DFT results

With PET-OMat-S (machine-learned potential), we obtain for Al1 Ge2 Pd7 (I4/mmm, #139) a V/N of 16.0 Å³ per atom.
Calculations on Co6Ga5Ge (Cmmm) (spins ferromagnetic) with OFR2 (remark: doubtful: it includes the strain energy of another functional's geometry) yield a heat of formation of -0.24 eV per atom.
With HISS, we obtain for Cd4 Mg1 S4 Te1 (R3m, #160) (uniaxial strain ∥ [0001]: +2.4%) a computed band gap of 1.03 eV.
Calculations on Ba1 Pb2 Te3 (P-3m1, #164) ((0001)-plane biaxial strain: -0.5%) with MACE-MPA-0 (machine-learned potential) yield an elastic strain energy of 0.312 meV atom⁻¹ and an average in-plane stress (tensile positive) of -0.264 GPa.
Calculations on Fe2 Ni5 Zn1 (I4/mmm, #139) with r²SCAN yield a total magnetic moment per atom of 1.03 μ_B/atom.
Calculations on Ag7 Co3 (C2/m, #12) with GGA-PBEsol yield a V/N of 15.0 Å³ per atom.
Calculations on Bi1 P1 Se1 Sr4 (I4mm, #107) with vdW-DF-cx (remark: doubtful: the gap is so narrow that the bands may be inverted) yield a reciprocal of the direction-averaged inverse hole effective mass of 0.469 m0.
Calculations on C2 Ga1 Mo3 (P6_3/mmc, #194) with r²SCAN yield an electronic DOS in a window of about ±0.4 eV centered on the Fermi energy of 0.665 states/eV per atom.
Calculations on Cs1 Cu1 F6 (R-3, #148) ((10-10)-plane biaxial strain: +1.5%) with HSE yield a length of lattice vector c of 8.090 Å, a density ρ of 3.528 g/cm³, a ⟨dNN⟩ of 1.928 Å, a shortest F–X distance (X in the first shell) of 1.753 Å, a maximum first-shell bond length around fluorine of 1.753 Å and a lattice strain Δd/d0 of the (10-10) planes of -1.220 %.
Calculations on As1 Se4 Tl3 Zn1 (P1, #1) ((001)-plane biaxial strain: -1%) with HSEsol yield a computed lowest direct band-gap energy E_dir of 0.649 eV.
With MS-B86bl, we obtain for VFe3 (Pm-3m) (remark: doubtful) a computed band gap of 0.00 eV.
With LDA, we obtain for As1 N5 Sc6 (P31m, #157) (remark: doubtful: it relaxed to a cell whose proportions differ from the given one's by over 8%) an electron effective mass of 0.76 m0.